First-principles data

At the r²SCAN level, hexagonal molybdenum technetium carbide Mo$_2$Tc$_2$C$_3$ (space group P$\bar{6}$m2, no. 187) shows a B$_0$ of 359 GPa. At the r²SCAN level, orthorhombic intermetallic Ra$_2$PtAu$_2$ (space group Cmcm, no. 63) shows a B$_0$ of 47 GPa. At the r²SCAN level, trigonal SiC (silicon carbide) (space group P$\bar{3}$m1, no. 164) shows a B$_0$ of 221 GPa. When SiC (cubic, F-43m) is measured, the bulk modulus is 225 GPa. According to r²SCAN, triclinic SbB$_7$O$_{12}$ (space group P1, no. 1) has a B$_0$ of 29 GPa. At the r²SCAN level, rhombohedral Cd$_4$Ta$_3$SbO$_{14}$ (space group R$\bar{3}$m, no. 166) shows a B$_0$ of 176 GPa. According to r²SCAN, La2Pd2Pb (space group P4/mbm) has a B$_0$ of 76 GPa. At the r²SCAN level, Sc5Ge2S3 (space group I4/mmm) shows a B$_0$ of 92 GPa. According to r²SCAN+rVV10, tetragonal zinc beryllium sulfide ZnBeS$_2$ (space group P4$_1$2$_1$2, no. 92) has a B$_0$ of 81 GPa. At the r²SCAN+rVV10 level, Rb4Y2CdHfO8 (space group Cmce) shows a B$_0$ of 94 GPa. According to r²SCAN, rhombohedral gadolinium scandium oxide Gd$_5$Sc$_3$O$_{12}$ (space group R$\bar{3}$, no. 148) has a B$_0$ of 154 GPa. At the r²SCAN level, triclinic Gd$_{16}$MnSi$_7$O$_{40}$ (space group P1, no. 1) shows a B$_0$ of 136 GPa. According to r²SCAN+rVV10, KGe3As3 (space group C2/m) has a B$_0$ of 19 GPa. At the r²SCAN+rVV10 level, rhombohedral calcium iridium silicide Ca$_2$IrSi (space group R3m, no. 160) shows a B$_0$ of 40 GPa. According to r²SCAN, Ag2Ta2O7 (space group Fd-3m) has a B$_0$ of 155 GPa. According to r²SCAN+rVV10, cubic Zn$_3$Ga$_{10}$As$_4$Te$_{12}$ (space group P$\bar{4}$3n, no. 218) has a B$_0$ of 46 GPa. According to r²SCAN, tetragonal cesium nickel copper phosphide CsNiCuP$_2$ (space group I$\bar{4}$m2, no. 119) has a B$_0$ of 43 GPa. According to r²SCAN, GaGeAsO6 (space group P42nm) has a B$_0$ of 238 GPa. At the r²SCAN+rVV10 level, tetragonal Be(NO$_3$)$_2$ (space group I$\bar{4}$2d, no. 122) shows a B$_0$ of 11 GPa. According to r²SCAN, NaAlSe2 (space group I-42d) has a B$_0$ of 33 GPa. According to r²SCAN, monoclinic Al$_2$O$_3$ (aluminum oxide) (space group C2/c, no. 15) has a B$_0$ of 216 GPa. As measured, Al2O3 (phase not stated) has a bulk modulus of 253 GPa. According to r²SCAN, hexagonal zirconium niobium germanide Zr$_3$Nb$_2$Ge$_3$ (space group P6$_3$/mcm, no. 193) has a B$_0$ of 148 GPa. According to r²SCAN, Y3Cu5 (space group P-62m) has a B$_0$ of 66 GPa. According to r²SCAN+rVV10, orthorhombic ordered Ge$_{0.375}$Si$_{0.625}$ (space group Pmma, no. 51) has a B$_0$ of 89 GPa. At the r²SCAN level, orthorhombic rhenium germanide Re$_3$Ge$_7$ (space group Cmcm, no. 63) shows a B$_0$ of 165 GPa.